Crystal  Case  Method  Result
gaseous SOCl2⁻  doublet, anion of: thionyl chloride  ωB97X-D3(BJ)  S-O distance 1.460 Å; S-Cl distance (center to ligand) 2.385 Å; Cl-S-Cl angle 161 degrees; Cl-S-O angle 100 degrees
gaseous SOF4⁻  doublet, anion of: thionyl tetrafluoride  ωB97X-D3(BJ)  S-O distance 1.431 Å; S-F distance (center to ligand) 1.723 Å; smallest F-S-F angle 88 degrees; largest F-S-F angle 159 degrees; F-S-O angle 100 degrees
gaseous SOF2⁺  doublet, cation of: thionyl fluoride  ωB97X-D3(BJ)  S-O distance 1.417 Å; S-F distance (center to ligand) 1.509 Å; F-S-F angle 100 degrees; F-S-O angle 114 degrees
gaseous SOF3  name: trifluorooxosulfur  ωB97X-D3(BJ)  S-O distance 1.414 Å; shortest S-F distance (center to ligand) 1.555 Å; longest S-F distance (center to ligand) 1.652 Å; smallest F-S-F angle 91 degrees; largest F-S-F angle 147 degrees; smallest F-S-O angle 105 degrees